DFT results

Formula  Space group  System  Theory  Remark  Result  expt.
ScAl$_{2}$N$_{3}$  No. 164  S$_\text{N}$ center (next to 1 Al and 4 Sc), on 1 of 18 sublattice sites  GGA-PBE  -  unit-cell parameter a 3.552 Å; lattice parameter c 12.86 Å; average bond length at the dopant site (5 nearest neighbors) 2.357 Å; ΔV$_{atom}$/V$_{atom}$ 4.196 %  -
TiWAl6  P4/mmm  -  GGA-PBE  -  unit-cell parameter a 3.818 Å; lattice parameter c 8.458 Å  -
Pt$_{3}$SeS$_{5}$  No. 156  -  rev-vdW-DF2  -  unit-cell parameter a 3.616 Å; lattice parameter c 14.75 Å  -
sodium iron arsenide  No. 129  -  GGA-PBE  -  unit-cell parameter a 3.955 Å; lattice parameter c 6.978 Å  a = 3.949, c = 7.04 Å (anti-PbFCl structure, Na-deficient)
ordered Hf$_{0.25}$Ti$_{0.75}$O$_{2}$  No. 3  -  GGA-PBEsol  -  unit-cell parameter a 4.639 Å; lattice constant b 5.550 Å; lattice parameter c 4.960 Å; conventional unit-cell parameter β 90.95 °  -
epsilon-dititanium nitride  No. 136  -  GGA-PBE  -  unit-cell parameter a 4.954 Å; lattice parameter c 3.034 Å; ρ$_{calc}$ 4.895 g/cc; average nearest-neighbor distance 2.080 Å; closest atom–atom distance 2.080 Å  a = 4.946, c = 3.03 Å (β, TiO2 type), density = 4.913 g/cm³ (X-ray density)
TaWN2  P3m1  -  GGA-PBE  -  unit-cell parameter a 3.061 Å; lattice parameter c 6.198 Å; ρ$_{calc}$ 12.97 g/cc; average nearest-neighbor distance 1.977 Å; closest atom–atom distance 1.965 Å  -
ordered In$_{0.5}$Ga$_{0.5}$Sb  No. 156  -  GGA-PBEsol  -  unit-cell parameter a 4.454 Å; lattice parameter c 7.351 Å  -
YScSi$_{2}$O$_{7}$  No. 5  Ga$_\text{Si}$ center, on 1 of 6 sublattice sites  GGA-PBE  -  unit-cell parameter a 6.737 Å; lattice constant b 8.864 Å; lattice parameter c 4.795 Å; average bond length at the dopant site (4 nearest neighbors) 1.841 Å; ΔV$_{atom}$/V$_{atom}$ 2.290 %  -
aluminum thiophosphate  No. 16  F$_\text{S}$ center (site 2 of 2), on 1 of 16 sublattice sites  PBE+D3(BJ)  -  unit-cell parameter a 5.783 Å; lattice constant b 5.654 Å; lattice parameter c 8.864 Å; average bond length at the dopant site (2 nearest neighbors) 2.370 Å; ΔV$_{atom}$/V$_{atom}$ -1.379 %  -
silver nitrite  No. 44  Hg$_\text{Ag}$ center, on 1 of 8 sublattice sites  r2SCAN+D3(BJ)  -  unit-cell parameter a 3.165 Å; lattice parameter c 5.194 Å; average bond length at the dopant site (3 nearest neighbors) 2.512 Å; ΔV$_{atom}$/V$_{atom}$ 1.667 %  -
zinc blende copper(I) chloride  No. 216  Br$_\text{Cl}$ center, on 1 of 16 sublattice sites  r2SCAN meta-GGA  -  unit-cell parameter a 5.375 Å; average bond length at the dopant site (4 nearest neighbors) 2.445 Å; ΔV$_{atom}$/V$_{atom}$ 0.972 %  -
Sn$_{3}$PbSe$_{4}$  No. 221  -  r2SCAN meta-GGA  -  unit-cell parameter a 6.057 Å; ρ$_{calc}$ 6.570 g/cc; average nearest-neighbor distance 3.029 Å; avg. distance from Se to its 6 NNs 3.029 Å  -
Y$_{2}$PtZn  No. 123  Al$_\text{Zn}$ center, on 1 of 8 sublattice sites  GGA-PBE  -  unit-cell parameter a 3.558 Å; lattice parameter c 7.012 Å; average bond length at the dopant site (14 nearest neighbors) 3.290 Å; ΔV$_{atom}$/V$_{atom}$ 0.245 %  -
Zr$_{2}$GeSiO$_{8}$  No. 82  -  GGA-PBE  -  unit-cell parameter a 4.845 Å; lattice parameter c 10.64 Å; ρ$_{calc}$ 5.465 g/cc; average nearest-neighbor distance 1.807 Å; avg. distance from Zr to its 8 NNs 2.220 Å  -
ordered W$_{0.5}$Mo$_{0.5}$O$_{2}$  No. 65  -  r2SCAN meta-GGA  -  unit-cell parameter a 6.987 Å; lattice constant b 7.015 Å; lattice parameter c 2.702 Å; ρ$_{calc}$ 8.620 g/cc; average nearest-neighbor distance 1.967 Å; avg. distance from O to its 3 NNs 2.018 Å  -
A7 antimony  -  -  GGA-PBE  -  unit-cell parameter a 4.375 Å; lattice parameter c 11.57 Å; ρ$_{calc}$ 6.327 g/cc; average nearest-neighbor distance 2.951 Å; avg. distance from Sb to its 3 NNs 2.951 Å  a = 4.31, c = 11.25 Å (rhombohedral), density = 6.69 g/cm³ (grey)
MgSb2  P21/m  -  GGA-PBEsol  -  unit-cell parameter a 4.581 Å; lattice constant b 4.033 Å; lattice parameter c 8.440 Å; ρ$_{calc}$ 5.713 g/cc; average nearest-neighbor distance 2.929 Å; conventional unit-cell parameter β 93.08 °  -
zinc selenide  -  -  r2SCAN meta-GGA  -  unit-cell parameter a 5.665 Å; ρ$_{calc}$ 5.275 g/cc; average nearest-neighbor distance 2.453 Å; closest atom–atom distance 2.453 Å  a = 5.668 Å (cubic, 300 K), density = 5.26 g/cm³ (300 K)
As3SbSe3Te3  P1  Hf substituting for As (next to 3 Se and 3 Te), 1 in 9  GGA-PBEsol  -  unit-cell parameter a 3.965 Å; lattice constant b 7.014 Å; lattice parameter c 9.774 Å; average bond length at the dopant site (6 nearest neighbors) 2.783 Å; ΔV$_{atom}$/V$_{atom}$ 0.767 %  -
rutile manganese(II) fluoride  No. 136  Bi$_\text{Mn}$ center, on 1 of 8 sublattice sites  r2SCAN meta-GGA  -  unit-cell parameter a 4.905 Å; lattice parameter c 3.426 Å; average bond length at the dopant site (6 nearest neighbors) 2.412 Å; ΔV$_{atom}$/V$_{atom}$ 5.650 %  -
CdZn3S4  P-43m  -  GGA-PBE  -  unit-cell parameter a 5.557 Å  -
BaSi$_{6}$N$_{8}$O  No. 8  Al$_\text{Si}$ center (next to 3 N and 1 O), on 1 of 12 sublattice sites  r2SCAN meta-GGA  -  unit-cell parameter a 10.87 Å; lattice constant b 8.182 Å; lattice parameter c 4.886 Å; average bond length at the dopant site (4 nearest neighbors) 1.794 Å; ΔV$_{atom}$/V$_{atom}$ 1.589 %  -
ordered Si$_{1.25}$Ge$_{1.75}$N$_{4}$  No. 1  -  GGA-PBE  -  unit-cell parameter a 5.858 Å; lattice constant b 8.063 Å; lattice parameter c 8.087 Å  -
Ta3Nb3C2N4  Cm  Si substituting for C (next to 4 Nb and 2 Ta), 16.7% Si  GGA-PBEsol  -  unit-cell parameter a 12.19 Å; lattice constant b 3.030 Å; lattice parameter c 7.583 Å; average bond length at the dopant site (6 nearest neighbors) 2.354 Å; ΔV$_{atom}$/V$_{atom}$ 2.953 %  -
Hf2P2S  P-3m1  -  GGA-PBE  doubtful  unit-cell parameter a 3.947 Å  -
Ba2SnTiO6  Fm-3m  -  GGA-PBE  -  unit-cell parameter a 8.192 Å  -
lithium zinc antimonide  No. 59  at a (100) biaxial strain of +0.5%  GGA-PBE  -  unit-cell parameter a 4.298 Å; lattice constant b 4.329 Å; lattice parameter c 6.815 Å  -
AuCu$_{2}$  No. 164  -  DFT-LDA  -  unit-cell parameter a 2.712 Å; lattice parameter c 6.189 Å; ρ$_{calc}$ 13.64 g/cc; average nearest-neighbor distance 2.513 Å; closest atom–atom distance 2.435 Å  -
TiMoN$_{2}$  No. 164  -  GGA-PBE  -  unit-cell parameter a 2.865 Å; lattice parameter c 5.572 Å; ρ$_{calc}$ 7.205 g/cc; average nearest-neighbor distance 2.148 Å; closest atom–atom distance 2.133 Å  -
ordered SnS$_{1.25}$Se$_{0.75}$  No. 8  -  GGA-PBEsol  -  unit-cell parameter a 12.84 Å; lattice constant b 7.423 Å; lattice parameter c 7.475 Å  -
iron(II) iodide  No. 164  Ag$_\text{Fe}$ center, on 1 of 8 sublattice sites  rev-vdW-DF2  -  unit-cell parameter a 4.000 Å; lattice parameter c 6.602 Å; average bond length at the dopant site (6 nearest neighbors) 2.917 Å; ΔV$_{atom}$/V$_{atom}$ 1.613 %  -